The (101) surface of Ta4Ir [I4/m] (9.0 Å film) was studied in DFT-r2SCAN, where its density of states N(E) averaged over approximately E_F ± 0.2 eV equals 0.810 states/eV per atom.
LaRhIn (101̄0) [P6̄2m] (slab thickness = 19.6 Å) was studied in DFT-HSE06, where its density of states N(E) averaged over approximately E_F ± 0.2 eV equals 0.549 states/eV per atom.
Within r²SCAN+rVV10, ScIrCoSn (110) [F4̄3m] (slab thickness = 6.7 Å) is found to have a density of states N(E) averaged over approximately E_F ± 0.2 eV of 0.486 states/eV per atom, a spin polarization near the Fermi level of 6.50 % and a maximum atom-resolved spin moment of 1.540 μB.
Ti₂NbGe₆ (001) [C222] (slab thickness = 13.5 Å) was studied in DFT-r2SCAN, where its density of states N(E) averaged over approximately E_F ± 0.2 eV equals 0.628 states/eV per atom.
Au₂SiTe₄ (101) [I4̄2m] (slab thickness = 10.4 Å) was studied in r²SCAN+SOC, where its density of states N(E) averaged over approximately E_F ± 0.2 eV equals 0.622 states/eV per atom.
Ba2PtCu [R3m] was studied in vdW-DF3-opt2, where its density of states N(E) averaged over approximately E_F ± 0.2 eV equals 0.890 states/eV per atom.
A (110) thin film of Mg₃PdZn (~9 Å thick, indexed on the ordered crystal's axes) was studied in DFT-PBEsol, where its density of states N(E) averaged over approximately E_F ± 0.2 eV equals 0.423 states/eV per atom.
Within r²SCAN+D3(BJ)-ATM+SOC, TaPtCuZn (110) [F4̄3m] (slab thickness = 4.3 Å) is found to have a density of states N(E) averaged over approximately E_F ± 0.2 eV of 0.767 states/eV per atom.